DFT results

the reaction SiH2CH2CHCH2* → SiHCH2CHCH2* + H* on Ni/Si-terminated NiSi(010) (axes b < a < c)
functional: rev-vdW-DF2
TS Si···H distance (bond cleavage): 2.52 angstrom
ν‡ (magnitude of the imaginary frequency, fixed slab): 465 cm⁻¹
net Bader charge of the adsorbate at the transition state: -1.06 e
ZPVE correction to the forward barrier height: -0.08 eV